## double perovskite Ba2MnMoO6 [Fm-3m], (100) surface, ending in O over 2 Ba, from the bulk band edges
r2SCAN+U results
electron affinity: 1.59 eV

## AgInSeS [Cc], (0 1 0)-oriented surface, top layer Ag, then InSeS, from the bulk band edges
r2SCAN+rVV10 results
electron affinity: 5.16 eV

## CdZnSe2 [P-4m2], (100) surface, ending in CdSe over ZnSe, from the bulk band edges
r2SCAN+rVV10 results
electron affinity: 4.53 eV

## K3CaHP2O8 [C2/m], (11-1) surface, ending in half a plane of K over O, from the bulk band edges
DFT-r2SCAN results
electron affinity: -0.80 eV